loss of one H atom from adsorbed CH₃CH to the surface, forming CH₂CH* and H*, on Al-terminated Ni₂Al₃(101̄1); harmonic transition-state theory on rev-vdW-DF2 (remark: this method missed its lab check on barriers); log10 of the forward rate constant in s⁻¹ at 200 °C 2.9; log10 of the forward rate constant in s⁻¹ at 300 °C 4.7; log10 of the forward rate constant in s⁻¹ at 400 °C 5.9; log10(k_rev/s⁻¹) at 300 °C, per site at unit coverages 5.1
surface reaction SiHCl₃(a) → SiHCl₂(a) + Cl(a) on the Si termination of TaSi₂(101̄2) in the presence of 11.8 preadsorbed Si atoms per nm², lateral cell area: 1.53 nm²; harmonic transition-state theory on RPBE//rev-vdW-DF2 (remark: the reactant is unbound in this method, so this means little); log10 of the forward rate constant in s⁻¹ at 200 °C 1.7; log10 of the forward rate constant in s⁻¹ at 300 °C 3.6; log10 of the forward rate constant in s⁻¹ at 400 °C 4.8